DFT results

Compound, Space group, System, Method, Remark, Result
ZnGaInO₄, No. 10, "oxygen divacancy (VO–VO), cation-ordered cell, minimum-energy defect configuration for every charge state", DD-r2SCAN, not checked against measurements, "relaxation volume in charge state +2 with the Fermi level at the valence band maximum 5.9 Å^3; relaxation volume ΔV_rel of the +2 charge state, Fermi energy at the conduction band edge 13.3 Å^3; gradient of formation energy against tensile biaxial strain, (001) plane, charge +2, p-type limit (E_F at VBM) 195 meV/%; formation energy change per unit tensile strain under [100] uniaxial stress, q = +2, E_F at the valence band maximum -51 meV/%"
hafnon (HfSiO₄), -, "boron–vacancy complex (BSi–VO), energetically preferred configuration in each charge state", HSEsol, not checked against measurements, "relaxation volume in charge state +1 with the Fermi level at the valence band maximum -4.8 Å^3; relaxation volume ΔV_rel of the +1 charge state, Fermi energy at the conduction band edge -1.2 Å^3; gradient of formation energy against tensile biaxial strain, (001) plane, charge +1, p-type limit (E_F at VBM) 42 meV/%; minimum ∂E_form/∂ε over orientations, uniaxial tension along [100] with lateral relaxation, charge state +1, Fermi level at E_v -36 meV/%; max ∂E_form/∂ε for [100] uniaxial stress, tension positive, maximum taken over orientations, charge state q = +1, ε_F = VBM 75 meV/%"
quartz (SiO₂), No. 154, "oxygen divacancy (VO–VO), energetically preferred configuration in each charge state", DD-r2SCAN, not checked against measurements, "relaxation volume of the defect with charge 0 -22.1 Å^3; dE_f/dε for biaxial strain in the (001) plane, tension positive, q = 0 81 meV/%; minimum ∂E_form/∂ε over orientations, uniaxial tension along [100] with lateral relaxation, charge state 0 1 meV/%; highest slope of formation energy vs. tensile strain among defect orientations, uniaxial stress along [100], charge 0 60 meV/%"
ordered Hf₀.₅Zr₀.₅O₂, No. 7, "tungsten replacing hafnium (WHf), ordered alloy, lowest-energy configuration for each charge state", DD-r2SCAN, not checked against measurements, relaxation volume of the defect with charge 0 -2.3 Å^3
TiAlN2, I41/amd, "interstitial H, most stable site, H next to 2 Ti and 4 N and 2 Al", DFT (r2SCAN), "rough, from a coarse k-mesh", defect relaxation volume 3.2 Å^3
hexagonal La₂O₃, No. 164, "germanium replacing lanthanum (GeLa), energetically preferred configuration in each charge state", DD-r2SCAN, not checked against measurements, "relaxation volume in charge state +1 with the Fermi level at the valence band maximum -0.5 Å^3; relaxation volume ΔV_rel of the +1 charge state, Fermi energy at the conduction band edge 0.0 Å^3; gradient of formation energy against tensile biaxial strain, (001) plane, charge +1, p-type limit (E_F at VBM) 233 meV/%; formation energy change per unit tensile strain under [100] uniaxial stress, q = +1, E_F at the valence band maximum 45 meV/%"
hexagonal GaN, -, "beryllium replacing gallium (BeGa), energetically preferred configuration in each charge state", hybrid DFT (HSE06), not checked against measurements, "relaxation volume in charge state -1 with the Fermi level at the valence band maximum -7.0 Å^3; relaxation volume ΔV_rel of the -1 charge state, Fermi energy at the conduction band edge -13.1 Å^3; gradient of formation energy against tensile biaxial strain, (001) plane, charge -1, p-type limit (E_F at VBM) 157 meV/%; formation energy change per unit tensile strain under [100] uniaxial stress, q = -1, E_F at the valence band maximum 53 meV/%"
wurtzite AlN, P63mc, "Ga on Al's site, in its lowest form at each charge", DFT (r2SCAN), not checked against measurements, "relaxation volume of the defect with charge 0 2.0 Å^3; dE_f/dε for biaxial strain in the (001) plane, tension positive, q = 0 -28 meV/%; ∂E_form/∂ε for [100] uniaxial loading with free lateral relaxation, tensile strain positive, charge 0 -10 meV/%"
4H-SiC, -, "tantalum replacing silicon (TaSi), energetically preferred configuration in each charge state", hybrid DFT (HSE06), not checked against measurements, "relaxation volume of the defect with charge 0 8.4 Å^3; dE_f/dε for biaxial strain in the (001) plane, tension positive, q = 0 -284 meV/%; minimum ∂E_form/∂ε over orientations, uniaxial tension along [100] with lateral relaxation, charge state 0 -125 meV/%; highest slope of formation energy vs. tensile strain among defect orientations, uniaxial stress along [100], charge 0 -88 meV/%"
Al, No. 225, substitutional selenium atom (SeAl), DFT (r2SCAN), -, relaxation volume in a 216-site supercell 6.5 Å^3; separation between the defect atom and its nearest Al neighbour 2.88 Å
α-Al₂O₃, No. 167, "molybdenum at an interstitial site (Moᵢ), energetically preferred configuration in each charge state", DFT (r2SCAN), not checked against measurements, "relaxation volume in charge state +1 with the Fermi level at the valence band maximum 18.7 Å^3; relaxation volume ΔV_rel of the +1 charge state, Fermi energy at the conduction band edge 26.6 Å^3"
rutile GeO2, P42/mnm, "Zr on Ge's site, in its lowest form at each charge", hybrid DFT (HSE06), not checked against measurements, "relaxation volume of the defect with charge 0 10.7 Å^3; dE_f/dε for biaxial strain in the (001) plane, tension positive, q = 0 -163 meV/%; ∂E_form/∂ε for [100] uniaxial loading with free lateral relaxation, tensile strain positive, charge 0 -45 meV/%"
HfO2, Pca21, "interstitial Ar, in the lowest form on its migration path", DFT-PBEsol, not checked against measurements, relaxation volume of the defect with charge 0 17.6 Å^3
diamond cubic Si, No. 227, "aluminum–gallium complex (AlSi–GaSi), energetically preferred configuration in each charge state", hybrid DFT (HSE06), -, "relaxation volume of the defect with charge 0 10.9 Å^3; dE_f/dε for biaxial strain in the (001) plane, tension positive, q = 0 -84 meV/%; minimum ∂E_form/∂ε over orientations, uniaxial tension along [110] with lateral relaxation, charge state 0 -81 meV/%; highest slope of formation energy vs. tensile strain among defect orientations, uniaxial stress along [110], charge 0 3 meV/%"
B2 AlRu, No. 221, rhodium replacing ruthenium (RhRu), DFT-PBEsol, not checked against measurements, "defect relaxation volume -0.2 Å^3; biaxial strain coefficient of the formation energy, (001) plane, tensile strain positive 3 meV/%; formation energy change per unit tensile strain under [100] uniaxial stress 1 meV/%"
Nb, No. 229, "silver–vacancy pair (AgNb–VNb), minimum-energy geometry along the jump path", DFT (r2SCAN), a rival form or path lies close; the same calculation in PBEsol missed its lab check, defect relaxation volume -8.5 Å^3